DFT results

Compound; System; Theory; Remark; Stable charge across the gap of Si0.5Ge0.5 [e]
ordinary Si-Si bond in the interfacial region of SiO2 on relaxed Si0.5Ge0.5(001); 0.7 Å into the Si0.5Ge0.5 from interface 2, at a site bonded to 1 Ge + 1 O + 2 Si; HISS; "one site in one model; shallow levels aren't counted"; 0.00